DFT results

* BaSr<sub>2</sub>Hf<sub>3</sub>O<sub>9</sub> (P4/mmm): DFT (r2SCAN) (remark: doubtful) formation energy -3.73 eV/atom
* MgSn<sub>3</sub> (Cmmm): SevenNet-0 (machine-learned potential) formation energy -0.03 eV/atom
* Ba2CuMoSe6 (I4/m): AM05 (remark: doubtful: it includes the strain energy of another functional's geometry) formation energy -0.86 eV/atom
* Ru2GeO (P-6m2): r2SCAN+rVV10 (remark: doubtful: it includes the strain energy of another functional's geometry) formation energy -0.04 eV/atom
* Ag<sub>5</sub>NiSn<sub>2</sub> (Pmmn): DFT (PBEsol) formation energy -0.01 eV/atom
* LaScAl<sub>2</sub>O<sub>6</sub> (Imm2): DFT (r2SCAN) formation energy -3.57 eV/atom
* NiFe2Co (I4/mmm): DFT (PBEsol) formation energy 0.01 eV/atom
* SnSi5C3Ge3 (Pm): DFT (PBE) (remark: doubtful: it includes the strain energy of another functional's geometry) formation energy 0.33 eV/atom
* Cu<sub>2</sub>ZnO<sub>3</sub> (Immm): DFT (PBEsol) (remark: doubtful: it includes the strain energy of another functional's geometry) formation energy -0.84 eV/atom
* Ge2SeS (Pmc21): PET-OMAD-S (machine-learned potential) (remark: doubtful: it includes the strain energy of another functional's geometry) formation energy -0.26 eV/atom
* ordered Ga<sub>0.5</sub>Al<sub>0.5</sub>N (P4/mmm): PET-OMat-S (machine-learned potential) formation energy -0.63 eV/atom
* ordered AlTa<sub>0.5</sub>Nb<sub>0.5</sub>O<sub>4</sub> (I-4): MACE-MPA-0 (machine-learned potential) formation energy -2.95 eV/atom